Calculated properties

| Compound | Space group | Case | Theory | Reciprocal of the direction-averaged inverse hole effective mass [m0] | Strain energy [meV atom⁻¹] | Mean in-plane normal stress in the tension-positive convention [GPa] |
|---|---|---|---|---|---|---|
| SnHfSi2O8 | Imm2 | -0.8% biaxial strain in the (001) plane | DFT-PBEsol | 1.534 | 1.707 | -3.001 |